Simulation summary

low-density amorphous InGaZnO4 (4.75 g/cm³), In atom (bonded to 5 O; 3.96 Å from the defect) at an O vacancy (charge 0; the missing O was bonded to 2 In and 1 Zn; nearest metals Zn at 1.6 Å, In at 1.9 Å, In at 2.5 Å, Ga at 3.0 Å and Ga at 3.5 Å) / DFT-r2SCAN (remark: not checked against measurements; a learned potential made the glass; with the core hole its sign may differ) / initial-state ΔBE(In 1s) vs. the In mean in the defect-free film: -0.02 eV / change in the atom's initial-state In 1s binding energy on introducing the defect: 0.01 eV